First-principles data

When Rb7Au5O2 in Immm is calculated with r2SCAN+SOC (remark: The undoped crystal's own electrons and holes change the coefficient by 10 μV/K or more up to 10¹⁸ per cm³ at 600 K and up to 10²⁰ at 900 K, and the second set's often at heavier doping and lower temperature too. Those values, of which some even have their sign reversed, hang on the gap, and on giving electrons and holes the same relaxation time. r2SCAN usually makes a gap too narrow), the undoped carriers of each sign (600 K) is 1.3e+17 per cm³ and the undoped carriers of each sign (900 K) is 2.4e+18 per cm³.